the reaction N2H4* → NH2NH* + H* on Ru(0001) precovered with 2.9 PF3 per nm² (1.02 nm² cell) was studied in rev-vdW-DF2 (remark: this method missed its lab check on clean surfaces' barriers), where its activation barrier from the adsorbed reactant equals 1.01 eV, its reverse activation barrier from the separately adsorbed products equals 1.59 eV and its energy of the transition state less that on the clean surface, both relative to the gas equals -0.15 eV.
One impact of a neutral 25 eV H atom on reconstructed a-Al2O3 surface with F (incident along the normal, aimed at a point 0.1 Å from the highest Al atom, on a line that passes 0.84 Å from F 1.3 Å above the top and 0.10 Å from Al at the top, slab at 0 K, at the moment of the greatest force on the projectile) was studied in PBEsol on r2SCAN geometries (remark: not checked against measurements; one trajectory, not a mean; a learned potential made the glass), where its potential energy (relative to the slab at rest and the projectile far away) equals 21.00 eV.
CH(ads) → C(ads) + H(ads) on Ti5Si3(0001) with Si/Ti termination was studied in RPBE//rev-vdW-DF2 (remark: the program warned about an electronic state), where its activation barrier from the adsorbed reactant equals 1.03 eV.
a regular Ge-O bond near the interface of GeO2 on Ge(001) (1.4 Å into the amorphous GeO2 from interface 1, total charge 0, reaction: Ge-O + H2 → Ge-H + H-O) was studied in HISS + transition-state theory with a kT/h prefactor (remark: one path at one site in one model; may include a change elsewhere in the stack; not checked against measurements), where its log10 of the zero-point-corrected forward rate per second (at 125 °C) equals -8.3, its log10 of the zero-point-corrected forward rate per second (at 400 °C) equals 0.6, its log10 of the zero-point-corrected reverse rate per second (at 125 °C) equals -10.0 and its log10 of the zero-point-corrected reverse rate per second (at 400 °C) equals -0.4.
A W_B center in Al7BN8 [Cm] (an ordered alloy) was studied in r²SCAN (remark: this charge state isn't settled), where its distance from the W atom to its nearest neighbour, N (charge 0) equals 2.06 Å and its displacement of the W atom from the lattice site (charge 0) equals 0.29 Å.
Within PBEsol, Co [P63/mmc] (in biaxial tension in (10-10), equal strains in the plane, free along its normal) (remark: past the first instability in PBEsol) is found to have a strain normal to the plane (at 8% biaxial strain) of -5.7 %, a strain normal to the plane (at 10% biaxial strain) of -7.3 %, a strain normal to the plane (at 11.4% biaxial strain) of -8.6 %, a strain normal to the plane (at 12% biaxial strain) of -9.1 %, a strain normal to the plane (at 13% biaxial strain) of -10.2 % and a strain normal to the plane (at 14% biaxial strain) of -10.8 %.
an isolated Ni atom dissolved in compacted a-SiO2 (charge 0, mean over cells) was studied in r²SCAN (remark: the glass is a bond-switching model; an electronic state is unsure), where its Bader charge of Ni (at the transition state of migration) equals 0.26 e, its net spin moment (at the transition state of migration) equals 0.0 μB, its distance from Ni to its nearest atom (at the transition state of migration) equals 1.90 Å and its strain energy of the glass (at the transition state of migration) equals 0.95 eV.
ZnO (hexagonal, P63mc) with 2.78% Pb occupancy on the Zn site (1.2×10²¹ cm⁻³) (periodic array of neutral dopants, at the undoped r2SCAN lattice, no spin-orbit coupling) was studied in HSE06 on r2SCAN geometries (remark: not checked against measurements), where its shift of the valence band edge on doping (aligned at the host's cores) equals 0.009 eV, its spectral weight kept by the valence band edge equals 93 % and its share of the valence band edge on Pb equals 0.1 %.
a Ga vacancy near the interface of Al2O3 on As-terminated In0.5Ga0.5As(001) (2.4 Å into the In0.5Ga0.5As from interface 1, the upper As-terminated (001) face of In0.5Ga0.5As against Al2O3, at a site bonded to 4 As) was studied in HISS (remark: one site in one model; a metastable level in HSE06; the defect moves or rebonds away from this site; includes a wider rearrangement of the stack; not converged with the cell's size; a lower state of another sort isn't counted; the same calculation in HSE06 missed its lab check), where its transition level above valence band of In0.5Ga0.5As (+1/0) equals 0.80 eV.
Within r²SCAN, a Ga atom (bonded to 4 O and 1 H; to 4 O without the defect; 1.92 Å from the defect) at interstitial H (charge -1; as H on metal; nearest metals Ga at 1.6 Å, Ga at 1.9 Å, Zn at 3.1 Å, In at 3.1 Å and Ga at 3.4 Å) in amorphous oxide with a metal composition of In:Ga:Zn = 2:1:2 (remark: such values missed their lab check; a learned potential made the glass; usually not the lowest form at this charge; includes a lasting rearrangement of the glass) is found to have a quadrupole coupling C_Q of ⁷¹Ga of -20.8 MHz and a field-gradient asymmetry η of 0.12.
Within HSE06 ΔSCF on r2SCAN+rVV10 geometries, a surface Hf atom (bonded to 4 O and 2 F, and to O of the adsorbate; 1.0 Å below the adsorbate-free surface's top heavy atom) beside intact adsorbed RuO4 on fluorinated m-HfO2(001) with 7.6 bridging F/nm² (coverage 0.95 per nm²) (remark: its lab check passed, but had no case like this; one of several forms of this termination; the surface is metastable, as it has a lower form; its calibration, in a metal, may not carry over; less sure for a transition metal in a compound) is found to have a core-level Hf 4f7/2 binding energy (from the vacuum level of the adsorbate-free surface, calibrated to one measured line) of 22.74 eV.
WS2 [P63/mmc] (2H polytype, in tension along [10-10], other stresses relaxed) was studied in r2SCAN+rVV10, where its distance between the W-S neighbours that the load stretches most (at 0% tensile strain) equals 2.406 Å, its distance between the W-S neighbours that the load stretches most (at 1% tensile strain) equals 2.415 Å, its distance between the W-S neighbours that the load stretches most (at 2.5% tensile strain) equals 2.427 Å, its distance between the W-S neighbours that the load stretches most (at 5% tensile strain) equals 2.451 Å, its distance between the W-S neighbours that the load stretches most (at 7.5% tensile strain) equals 2.476 Å and its distance between the W-S neighbours that the load stretches most (at 10% tensile strain) equals 2.504 Å.
Within r2SCAN on r2SCAN+rVV10 geometries, an F atom (bonded to Ti of the surface; F-surface Ti 1.95 Å) of reacted NF3 (split into NO (with O from the slab, with no bond to the surface) and 3 × F (on Ti)) on bare TiO2 anatase (101) surface (coverage 0.86 per nm²) (remark: other products may be lower) is found to have a Bader charge of F (ground state) of -0.60 e.
Within RPBE//rev-vdW-DF2, the surface reaction SiH2Cl2* → SiHCl2* + H* on the (110) face of CsCl-type RuSi with mixed Ru–Si termination and 3.1 preadsorbed PF3 per nm² (0.97 nm² cell) (remark: not checked against measurements; it may split as it lands) is found to have a reaction energy (each species adsorbed separately) of -0.08 eV.
Within detailed balance with unit sticking on optB88-vdW//rev-vdW-DF2, cyclo[CH2CH2CH2CH2CH2CH2CHCH] adsorbed on Rh(100) (remark: the same calculation in rev-vdW-DF2 missed its lab check on binding energies) is found to have a log10 of the desorption rate constant in s⁻¹ (200 °C) of -1.7, a log10 of the desorption rate constant in s⁻¹ (300 °C) of 1.7 and a log10 of the desorption rate constant in s⁻¹ (400 °C) of 4.1.
A K_i center in low quartz (SiO2) (charge 0, spin 1/2, about C1 symmetry) was studied in HSE06 (remark: this charge is never the stable one), where its net spin on all the K atoms equals 0.00 electrons, its net spin on all the O atoms equals 0.40 electrons and its net spin on all the Si atoms equals 0.59 electrons.
AlP (F-43m) with Cd on 6.25% of the Al sites (1.5×10²¹ cm⁻³) (periodic array of neutral dopants, at the undoped r2SCAN lattice, no spin-orbit coupling) was studied in LAK on r2SCAN geometries (remark: not checked against measurements), where its Fermi level below the valence band edge (undoped host with as many holes in jellium) equals 0.205 eV.
An N atom (in H7N3Ta; bonded to 2 H and Ta; one of 2 alike) of the adsorbed product of the step N-H* + N-Ta(NH2)4* → (N)2Ta(NH2)3* + NH3 (earlier: TaCl5 binds at N-H and loses Cl as HCl, then NH3 replaces the grafted group's Cl with NH2, releasing HCl (four times)) on AlN(10-10), with one NH2 on each top Al and one H on each top N (coverage 1.08 per nm²) was studied in PBEsol ΔSCF on r2SCAN+rVV10 geometries (remark: not checked against measurements; one NH2 had gained or lost an atom beforehand, which the equation doesn't show; the product may have lower forms), where its core-level N 1s binding-energy shift (relative to N bonded to 3 H in gaseous NH3) equals -3.18 eV.
Within r²SCAN, C diffusion along the coincidence interface of Cu(111) with N-terminated WC-type TaN(0001) (matched at 4:3 surface cells, rotated by 30°, TaN strained by -0.6% and -0.6%) (remark: this method missed its lab check; an idealized interface) is found to have an energy of the substitutional C above the most stable state of C there of 0.00 eV and an energy of the interstitial C above the most stable state of C there of 0.28 eV.
Within r2SCAN+rVV10, a restructured, hydroxylated tetragonal-phase SrTiO3(001) slab, SrO-terminated, with OH bridging pairs of Sr and lattice OH, 1.7 OH per square nanometre swapped for Cl (1.21 nm² cell) is found to have a highest occupied level of the slab's upper half (relative to vacuum) of -6.35 eV and a lowest unoccupied level of the slab's upper half (relative to vacuum) of -3.73 eV.
A Ga atom (neighbours O at 1.84, 1.84, 1.88 and 1.90 Å; nearest metal In at 3.08 Å; 6.63 Å from the defect) at an O vacancy holding one H (charge 0; as H on metal; the missing O was bonded to 2 Ga and 1 Zn; nearest metals Ga at 1.5 Å, Zn at 2.0 Å, In at 3.0 Å, Zn at 3.2 Å and Zn at 3.3 Å) in amorphous In-Ga-Zn oxide (In:Ga:Zn = 1:1:2) was studied in LAK on r2SCAN geometries (remark: not checked against measurements; a learned potential made the glass; the isotropic part lacks core polarization; this form is never the stable one in HSE06), where its isotropic ⁶⁹Ga hyperfine coupling equals 143 MHz, its principal ⁶⁹Ga hyperfine value (smallest in size) equals 138 MHz, its principal ⁶⁹Ga hyperfine value (middle in size) equals 138 MHz and its principal ⁶⁹Ga hyperfine value (largest in size) equals 153 MHz.
Within r²SCAN, P-substituted Si3Ge (P-4m2 host, 1.04% P occupancy of the Si sites, 3.8×10²⁰ dopants per cm³) (ordered alloy, periodic array of neutral dopants, site beside 4 Si, at the undoped r2SCAN lattice, site symmetry -42m) (remark: not checked against measurements; another form is close in energy, and other methods may prefer it) is found to have a change from spin-orbit coupling in the Fermi level's depth in the band (undoped host with as many electrons in rigid bands) of -0.001 eV.
Within rev-vdW-DF2, the reaction Si2H6* → SiH3SiH2* + H* on Si-terminated IrSi(011) (axes b < a < c) precovered with 7.6 Si per nm² (1.57 nm² cell) is found to have a Si-H distance in the transition state (breaking bond) of 1.67 Å, a magnitude of the transition state's imaginary frequency (rigid slab) of 106 cm-1, a net Bader charge on the adsorbate in the transition state of -0.23 e and a zero-point correction to the forward barrier of -0.05 eV.
The (N_O + Zr_Sc) complex in cubic Sc2O3 (charge 0, C1 symmetry) was studied in r²SCAN, where its bond length N-Zr (at the defect) equals 2.024 Å and its net spin moment equals 0 μB.